{"compound": "La3Pd4", "space_group": "R-3", "system": "(10-11) surface, outermost layer half a layer of Pd, subsurface Pd and La", "method": "r2SCAN meta-GGA", "mean in-plane tensile surface stress [N/m]": 0.7}
{"compound": "D019 Fe3Ga", "space_group": "P63/mmc", "system": "(0001) surface, outermost layer Fe3Ga, subsurface Fe3Ga", "method": "r2SCAN meta-GGA", "mean in-plane tensile surface stress [N/m]": 2.1}
{"compound": "CeCo2Ge2", "space_group": "I4/mmm", "system": "(001) surface, outermost layer half a layer of Ce, subsurface Ge", "method": "r2SCAN meta-GGA", "mean in-plane tensile surface stress [N/m]": 0.8}
{"compound": "La2SbN", "space_group": "P4/nmm", "system": "(100) surface, outermost layer La2SbN, subsurface La2SbN", "method": "r²SCAN+rVV10", "mean in-plane tensile surface stress [N/m]": 1.5}
{"compound": "alpha-HIO3", "system": "(101) surface, outermost layer O, subsurface O", "method": "r²SCAN+rVV10", "mean in-plane tensile surface stress [N/m]": 0.0}
{"compound": "ZnPt(CN)4", "space_group": "P42/mcm", "system": "(100) surface, ending in half a plane of Zn over 2 N", "method": "r2SCAN meta-GGA", "mean in-plane tensile surface stress [N/m]": -0.7}
{"compound": "Ce2N2Se", "space_group": "P-3m1", "system": "(10-10) surface, outermost layer half a layer of Se, subsurface CeN", "method": "r2SCAN meta-GGA", "mean in-plane tensile surface stress [N/m]": -0.1}
{"compound": "Sc3P", "space_group": "Pnma", "system": "(001) surface, outermost layer 3 Sc, subsurface P", "method": "r2SCAN meta-GGA", "mean in-plane tensile surface stress [N/m]": 0.8}
{"compound": "Ba3SrIr2O9", "space_group": "C2/c", "system": "(001) surface, outermost layer half a layer of BaO, subsurface O and Ir", "method": "r2SCAN meta-GGA", "mean in-plane tensile surface stress [N/m]": -1.2}
{"compound": "TiIrGe", "space_group": "Pnma", "system": "(101) surface, ending in Ge over Ti", "method": "r2SCAN meta-GGA", "mean in-plane tensile surface stress [N/m]": 1.4}
{"compound": "Y2Pd5Si2", "space_group": "P4/mmm", "system": "(001) surface, outermost layer half a layer of Y, subsurface Si", "method": "r2SCAN meta-GGA", "mean in-plane tensile surface stress [N/m]": 1.3}
{"compound": "MnFeSi2", "space_group": "P21", "system": "(100) surface, ending in Mn over Si", "method": "r2SCAN meta-GGA", "mean in-plane tensile surface stress [N/m]": 1.2}